Computed values

HSE06 + one-dimensional multiphonon theory predicts that Al on Si's site next to a vacancy of Si in diamond cubic Si (Fd-3m) (net spin 2 μB at charge -1 and 1 μB at charge -2) (remark: the spin is unsure; it has rearranged away from the named sites; from an extrapolated curve; such values missed their lab check badly, and real capture can be far faster) has an electron capture cross section by direct multiphonon emission at 300 K for the defect in charge state -1 of 2.2e-17 cm², an electron capture cross section by direct multiphonon emission at 150 K for the defect in charge state -1 of 5.5e-18 cm², an electron capture cross section by direct multiphonon emission at 450 K for the defect in charge state -1 of 3.6e-17 cm², an electron capture coefficient C$_n$ at 300 K by direct multiphonon capture, initial charge state -1 of 4.5e-10 cm³/s and an apparent activation energy for thermally activated electron capture, from σ$_n$(T) near 300 K, capture at charge -1 of 0.04 eV.
DD-r2SCAN + one-dimensional multiphonon theory with HSE06 coupling gives interstitial C in monoclinic HfO2 (P21/c) (net spin 0 μB at charge +4 and 1 μB at charge +3, in a metastable form at charge +4) (remark: one charge is never the lowest (negative U); the host also self-traps holes; the repulsion is overstated; such values missed their lab check badly, and real capture can be far faster) a hole capture cross-section σ$_p$ at 300 K via direct multiphonon emission, defect charge q = +3 before capture of 4.7e-22 cm².
r2SCAN + one-dimensional multiphonon theory with HSE06 coupling predicts that Ni on Si's site in 4H-SiC (P63mc) (on the hexagonal site of Si, net spin 3 μB at charge -1 and 2 μB at charge -2) (remark: such values missed their lab check badly, and real capture can be far faster) has an electron capture cross section by direct multiphonon emission at 300 K for the defect in charge state -1 of 9.6e-18 cm².
r2SCAN + one-dimensional multiphonon theory with HSE06 coupling gives a vacancy of N in wurtzite GaN (P63mc) (net spin 0 μB at charge +1 and 1 μB at charge 0) (remark: one charge would lose its carrier to a band; other routes probably dominate; such values missed their lab check badly, and real capture can be far faster) an electron capture cross section by direct multiphonon emission at 300 K for the defect in charge state +1 of 7.8e-19 cm².
DD-r2SCAN + one-dimensional multiphonon theory with HSE06 coupling gives a Cr$_{\mathrm{Si}}$ center in beta-Si$_3$N$_4$ (net spin 3 μB at charge -1 and 4 μB at charge -2) (remark: such values missed their lab check badly, and real capture can be far faster) an electron capture cross section by direct multiphonon emission at 300 K for the defect in charge state -1 of 1.2e-23 cm².
HISS + one-dimensional multiphonon theory with HSE06 coupling predicts that the H$_{\mathrm{i}}$–Hf$_{\mathrm{Si}}$ complex in α-quartz SiO$_2$ (net spin 0 μB at charge +1 and 1 μB at charge 0) (remark: one charge is never the lowest (negative U); from an extrapolated curve; near or past the s-wave limit, so it only shows fast capture; depends on where the coupling is taken; such values missed their lab check badly, and real capture can be far faster) has an electron capture cross section by direct multiphonon emission at 300 K for the defect in charge state +1 of 1.5e-13 cm².
HSE06 + one-dimensional multiphonon theory predicts that a Cd$_{\mathrm{Si}}$ center in zincblende Si$_{0.5}$Ge$_{0.5}$ (an ordered alloy, net spin 1 μB at charge -1 and 0 μB at charge -2) (remark: from an extrapolated curve; other routes probably dominate; such values missed their lab check badly, and real capture can be far faster) has an electron capture cross section by direct multiphonon emission at 300 K for the defect in charge state -1 of 2.3e-20 cm², an electron capture cross section by direct multiphonon emission at 150 K for the defect in charge state -1 of 1.5e-22 cm², an electron capture cross section by direct multiphonon emission at 450 K for the defect in charge state -1 of 2.6e-19 cm², an electron capture coefficient C$_n$ at 300 K by direct multiphonon capture, initial charge state -1 of 4.7e-13 cm³/s, an apparent activation energy for thermally activated electron capture, from σ$_n$(T) near 300 K, capture at charge -1 of 0.17 eV and a hole capture cross-section σ$_p$ at 300 K via direct multiphonon emission, defect charge q = -2 before capture of 1.6e-23 cm².
r2SCAN + one-dimensional multiphonon theory with HSE06 coupling gives vanadium (V, which isn't a vacancy) on Ga's site in InGaZnO4 (P2/m) (with its cations ordered, net spin 0 μB at charge +2 and 1 μB at charge +1) (remark: from an extrapolated curve; other routes probably dominate; such values missed their lab check badly, and real capture can be far faster) an electron capture cross section by direct multiphonon emission at 300 K for the defect in charge state +2 of 1.1e-18 cm².
r2SCAN + one-dimensional multiphonon theory with HSE06 coupling gives a Va$_{\mathrm{N}}$ center in sinoite (Si$_2$N$_2$O) (net spin 1 μB at charge 0 and 0 μB at charge -1) (remark: the same atoms are lower as another defect; such values missed their lab check badly, and real capture can be far faster) an electron capture cross section by direct multiphonon emission at 300 K for the defect in charge state 0 of 2.6e-18 cm².
HISS + one-dimensional multiphonon theory with HSE06 coupling predicts that a Li$_{\mathrm{Ga}}$ center in monoclinic Ga$_2$O$_3$ (on the Ga site with 4 O neighbours at a mean 1.84 Å, net spin 2 μB at charge 0 and 1 μB at charge -1) (remark: from an extrapolated curve; other routes probably dominate; such values missed their lab check badly, and real capture can be far faster) has an electron capture cross section by direct multiphonon emission at 300 K for the defect in charge state 0 of 3.2e-24 cm².